Computed values

rev-vdW-DF2 gives SnPt3S3Se5 (Pm) a density of states within about 0.4 eV of the Fermi energy of 0.190 states/eV per atom.
r²SCAN gives Ru2PdNi3GeSi2 (Ama2) a density of states within about 0.4 eV of the Fermi energy of 0.573 states/eV per atom.
rMS-RPBEl predicts that Cr6AgSe8 (R-3) has a density of states within about 0.4 eV of the Fermi energy of 0.540 states/eV per atom.
r²SCAN gives Pd3Ga7 (Im-3m) (remark: doubtful) a density of states within about 0.4 eV of the Fermi energy of 0.258 states/eV per atom.